Simulation summary

[MVS] Ta₇Rh₆ (101̄1) surface [R3̄m], 4.4 Å thick film: density of states within about 0.2 eV of the Fermi energy = 0.986 states/eV per atom
[LDA] NbMoN₂ [P6₃/mmc]: density of states within about 0.2 eV of the Fermi energy = 0.293 states/eV per atom